Computed values

| Crystal | Symmetry | Functional | Result |
|---|---|---|---|
| InGaAsSb | No. 11 | HSE | V/N 24.5 Å3/atom |
| BaCd2CuO4 | No. 38 | HSE | ΔE_f -1.09 eV/atom |